DFT results

Si with 2×10¹³ cm⁻³ Ga at +0.32% strain by VASP (r2SCAN) (remark: the next with an even envelope) -> splitting ΔE to the next level 23.6 meV
GaP containing 3×10¹³ Cd atoms/cm³ and strained by +0.1% by VASP (r2SCAN) (remark: the next with an even envelope) -> splitting ΔE to the next level 5.22 meV
+0.315%-strained Si with [As] = 1.3 × 10¹⁴ cm⁻³ by VASP (r2SCAN) (remark: the next with an even envelope) -> splitting ΔE to the next level 5.12 meV
Zn-doped InP (9×10¹⁴ cm⁻³) under +0.53% strain by effective-mass theory with HSE06 parameters and dopant level (remark: the next with an even envelope) -> splitting ΔE to the next level 25.4 meV